compound & space group & case & functional & remark & result \\
\hline
4H-SiC & - & Cl$_{C}$-N$_{C}$ associate, lowest-energy configuration for each charge state & DFT (r2SCAN) & not checked against measurements & relaxation volume (charge 0) 13.6 Å³; slope of the formation energy with tensile biaxial strain in the (001) plane (charge 0) -380 meV/%; slope of the formation energy with tensile strain under uniaxial stress along [100] (charge 0, minimum over orientations) -260 meV/%; slope of the formation energy with tensile strain under uniaxial stress along [100] (charge 0, maximum over orientations) -87 meV/% \\
bixbyite In$_{2}$O$_{3}$ & Ia$\bar{3}$ & Mg$_{In}$-N$_{O}$ associate, lowest-energy configuration for each charge state & DD-r2SCAN & the pair may not be bound; not checked against measurements & relaxation volume (charge -1, Fermi level at the valence band top) -0.6 Å³; relaxation volume (charge -1, Fermi level at the conduction band bottom) -6.3 Å³ \\
rock salt MgO & - & Ga$_{Mg}$-H$_{i}$ associate, lowest-energy configuration for each charge state & DD-r2SCAN & not checked against measurements & relaxation volume (charge -2, Fermi level at the valence band top) 25.7 Å³; relaxation volume (charge -2, Fermi level at the conduction band bottom) 4.9 Å³; slope of the formation energy with tensile biaxial strain in the (001) plane (charge -2, Fermi level at the valence band top) -405 meV/%; slope of the formation energy with tensile strain under uniaxial stress along [110] (charge -2, Fermi level at the valence band top, minimum over orientations) -193 meV/%; slope of the formation energy with tensile strain under uniaxial stress along [110] (charge -2, Fermi level at the valence band top, maximum over orientations) -187 meV/% \\
zinc blende GaAs & - & Ag$_{i}$, lowest-energy configuration for each charge state & hybrid DFT (HSE06) & - & relaxation volume (charge +1, Fermi level at the valence band top) 17.7 Å³; relaxation volume (charge +1, Fermi level at the conduction band bottom) 36.5 Å³; slope of the formation energy with tensile biaxial strain in the (001) plane (charge +1, Fermi level at the valence band top) -92 meV/%; slope of the formation energy with tensile strain under uniaxial stress along [110] (charge +1, Fermi level at the valence band top) -45 meV/% \\